Simulation summary

crystal; space group; system; theory; remark; result
Nb₃TaTi; P1̄, No. 2; neutral Ti(Nb) defect (next to 4 Nb, 2 Ta and 2 Ti), 30-atom host supercell; r2SCAN meta-GGA; -; N(E) within ~0.4 eV of EF 1.373 states/eV per atom
Y2PdAg; P4/mmm; neutral Pd-on-Y antisite, 32-atom cell; HSE06 hybrid DFT; -; N(E) within ~0.4 eV of EF 0.552 states/eV per atom
4Ha-TaSe₂; -; Pt(Ta) defect (site 3 of 3), 6.25% Pt-doped; HSE06+D3(BJ); doubtful: the cells may differ in a second way, such as a distortion that only some of them made, so their differences needn't come from the stated change; N(E) within ~0.4 eV of EF 0.356 states/eV per atom
Al₃Ru₂; I4/mmm, No. 139; Li(Al) defect (next to 6 Al and 8 Ru), sublattice concentration 1/15; r2SCAN-L; -; N(E) within ~0.4 eV of EF 0.451 states/eV per atom
PtSeTe; C2/m; neutral H interstitial, 36-atom cell; r2SCAN meta-GGA; -; N(E) within ~0.4 eV of EF 0.322 states/eV per atom
Y2BiO2; I4/mmm; -; DFT (PBEsol); -; N(E) within ~0.4 eV of EF 0.121 states/eV per atom
SnCu₂Pd₂; C2/m, No. 12; Zn(Pd) defect, sublattice concentration 1/12; DFT (PBEsol); -; N(E) within ~0.4 eV of EF 0.353 states/eV per atom
Ti5Si3; P63/mcm; Bi substituting for Ti (8-fold site), 1 in 30; HISS; -; N(E) within ~0.4 eV of EF 0.413 states/eV per atom
Cu₃MnSr₂As₄; P4̄m2, No. 115; -; DFT (PBEsol); not the ground state; "N(E) within ~0.4 eV of EF 0.359 states/eV per atom; spin polarization near the Fermi level -15.97 %; largest local spin magnetic moment μ_spin 3.702 μB"
Ti₂NbTe₆; C2/m, No. 12; -; optB88-vdW; -; N(E) within ~0.4 eV of EF 0.591 states/eV per atom
Ga₂FeSe₄; I4̄2m, No. 121; -; TM; -; "N(E) within ~0.4 eV of EF 0.204 states/eV per atom; spin polarization near the Fermi level -58.59 %; largest local spin magnetic moment μ_spin 3.222 μB"
Co₆Fe₆NiMn; Amm2, No. 38; -; DFT (PBEsol); -; "N(E) within ~0.4 eV of EF 1.037 states/eV per atom; spin polarization near the Fermi level -44.67 %; largest local spin magnetic moment μ_spin 2.942 μB; ΔE_mix vs. Fmm2 MnFe₃Co₃ and Fmm2 NiFe₃Co₃ 1.784 meV atom⁻¹"
Cu₆PdPt; P4/mmm, No. 123; neutral Pd(Pt) defect, 32-atom host supercell; vdW-DF-cx; -; N(E) within ~0.4 eV of EF 0.389 states/eV per atom
VAg₂BaSeS₃; P1, No. 1; -; r2SCAN meta-GGA; -; "N(E) within ~0.4 eV of EF 0.220 states/eV per atom; spin polarization near the Fermi level 86.28 %; largest local spin magnetic moment μ_spin 1.108 μB"
Ti2FeCoSb2; I-42d; -; r2SCAN meta-GGA; -; "N(E) within ~0.4 eV of EF 0.356 states/eV per atom; spin polarization near the Fermi level -72.89 %; largest local spin magnetic moment μ_spin 1.839 μB"
Al₇Ag₂Ca₃; R3̄m, No. 166; -; r2SCAN+D3(BJ)-ATM+SOC; -; N(E) within ~0.4 eV of EF 0.360 states/eV per atom
Ba3SrAu4; Im-3m; neutral Ba vacancy, 32-atom cell; OFR2; -; N(E) within ~0.4 eV of EF 0.719 states/eV per atom
Ga₂IrTi₅; I4/mmm, No. 139; -; BEEF-vdW; -; N(E) within ~0.4 eV of EF 0.886 states/eV per atom
PdCoP; P4/nmm, No. 129; Rh(Co) defect, sublattice concentration 1/8; r2SCAN meta-GGA; -; N(E) within ~0.4 eV of EF 0.276 states/eV per atom
Al₃GaN₃As; Pm, No. 6; -; mBEEF; -; N(E) within ~0.4 eV of EF 0.045 states/eV per atom
Pt₂Rh₅; I4/mmm, No. 139; -; DFT (PBEsol); -; N(E) within ~0.4 eV of EF 1.425 states/eV per atom
InPd₃; Pm3̄m, No. 221; Pt(In) defect, 12.5% Pt-doped; BEEF-vdW; -; N(E) within ~0.4 eV of EF 0.860 states/eV per atom
AgGdSi; P6̄2m, No. 189; -; r2SCAN meta-GGA; -; "N(E) within ~0.4 eV of EF 0.198 states/eV per atom; spin polarization near the Fermi level 2.83 %; largest local spin magnetic moment μ_spin 7.092 μB"
ZrB₁₂; Fm3̄m, No. 225; -; sX-LDA; -; N(E) within ~0.4 eV of EF 0.088 states/eV per atom